Simulation summary

crystal & space group & system & method & remark & result \\
\hline
IrSi & Pnma & chromium incorporated on the iridium sublattice ($\mathrm{Cr_{Ir}}$) & DFT (r2SCAN) & not checked against measurements & Cr impurity formation energy, referenced to bulk Cr and bulk Ir 0.97 eV \\
beta-Ga2O3 & C2/m & Fe on Ga's site next to Mg on Ga's site, in its lowest form at each charge & hybrid DFT (HSE06) & the supercell may bias an open shell's anisotropy; not checked against measurements & formation energy change ΔE$_{form}$ at the VBM for defect charge -1 and a -1.5% hydrostatic change in cell volume 84 meV; formation energy change ΔE$_{form}$ at the VBM for defect charge -1 and a +1.5% hydrostatic change in cell volume -86 meV; E$_{form}$(ε$_{biax}$ = -2%) − E$_{form}$(ε$_{biax}$ = 0), (001) plane, q = -1, E$_{F}$ = E$_{V}$ 146 meV; E$_{form}$(ε$_{biax}$ = +2%) − E$_{form}$(ε$_{biax}$ = 0), (001) plane, q = -1, E$_{F}$ = E$_{V}$ -273 meV; ΔE^f (q = -1, E$_{F}$ = E$_{v}$, σ ∥ [100], ε = -1%) 24 meV; ΔE^f (q = -1, E$_{F}$ = E$_{v}$, σ ∥ [100], ε = +1%) -26 meV \\
AlMo$_{3}$ & Pm$\bar{3}$n & nickel incorporated on the aluminum sublattice ($\mathrm{Ni_{Al}}$) & PBEsol on r2SCAN geometries & not checked against measurements & Ni impurity formation energy, referenced to bulk Ni and bulk Al 1.09 eV \\
bare Rh(111) surface & - & band of the symmetric Rh-C stretch of CH3 bonded to three Rh (one mode per cell) at the reacting site after the step InMe3 → InMe2* + Me*, computational cell 1.0 nm² in area & DFT-PBEsol & such values missed their lab check in r2SCAN+rVV10; the product may have lower forms & wave number (harmonic) 385 cm⁻¹ \\
the aqueous conversion of [Cd(C2H4NO2)2(H2O)2] (distorted octahedral, singlet, ligand bound by 2 amine N and 2 carboxyl O) to [Cd(C2H4NO2)2] (tetrahedral, singlet, ligand bound by 2 amine N and 2 carboxyl O) & - & balanced by liquid water; ligand, in any protonation state: glycinate & LC-ωPBE-D3(BJ)/SMD//B3LYP-D4 with no outer waters & not checked against measurements & standard free energy change ΔG° at 25 °C 0.2 kJ mol⁻¹ \\
Ga7AlAs8 & F-43m & Ge on As's site, an ordered alloy, on the 16e site with 4 Ga neighbours at a mean 2.46 Å & hybrid DFT (HSE06) & not checked against measurements & q$_{max}$ (stable charge states) 0.00 e; lowest charge state that is stable -1 e \\
m-ZrO$_{2}$ & - & arsenic incorporated on the oxygen sublattice ($\mathrm{As_{O}}$), oxygen site having 3 zirconium neighbours, mean distance 2.09 Å, excess of spin-up over spin-down worth 1 μB at charge +2 and 0 μB at charge +1 & hybrid DFT (HSE06) & it has rearranged away from the named sites; one charge is never the lowest (negative U) & (+1/+2) level relative to the valence band maximum 2.75 eV; (+1/+2) level's depth below the conduction band minimum 2.54 eV \\
wurtzite AlN & P63mc & Cl on N's site, net spin 0 μB at charge +2 and 1 μB at charge +1 & HISS & this method missed its lab check & (+1/+2) level relative to the valence band maximum 5.26 eV; (+1/+2) level's depth below the conduction band minimum 1.36 eV \\